DFT results

At the DD-RSH-CAM level, C8H16N2O8S2 (P-1, no. 2) shows a theoretical band gap of 7.01 eV.
At the HSE06+D3 level, CS2 (Cmce, no. 64) shows a theoretical band gap of 4.25 eV.
At the r2SCAN level, Ba2VO3 (C2/m) shows a theoretical band gap of 0.41 eV.
At the HSE06+D3 level, C8H26Al2N4 (P-1, no. 2) shows a theoretical band gap of 5.00 eV.
At the evGW@r2SCAN level, Al3NO7 (R3m, no. 160) shows a theoretical band gap of 7.05 eV.
According to PBEsol, As2FeRhSr (F222, no. 22) (I-4m2 ordering) (remark: doubtful: it relaxed to a cell whose proportions differ from the given one's by over 8%) has a theoretical band gap of 0.00 eV.
According to HISS, Ca2N2Ni (C2/m, no. 12) (-0.5% strain applied along the [010] axis) (remark: doubtful) has a theoretical band gap of 0.88 eV.
At the HSE06 level, Ca2PRh3 (R-3m, no. 166) shows a theoretical band gap of 0.00 eV.
According to PBEsol, AcLaSeTe3Tl2 (Cm, no. 8) (Cm configuration, 50% heteroatomic pairs) has a theoretical band gap of 1.00 eV.
At the HSE06 level, BK3Sb2 (C2/c, no. 15) shows a theoretical band gap of 1.61 eV.
At the PBEsol level, ScAuHg (P4/mmm) shows a theoretical band gap of 0.00 eV.
At the HSE06+D3(BJ) level, S4Se2Sn2Ti (P-3m1, no. 164) (using the HfSn2S4Se2 cell parameters) shows a theoretical band gap of 1.27 eV.